DFT results

- LaPtGaN (#129), neutral gallium-on-platinum antisite defect (GaPt), 32-atom simulation cell: OFR2 density of states within about 0.4 eV of the Fermi energy 0.337 states/eV per atom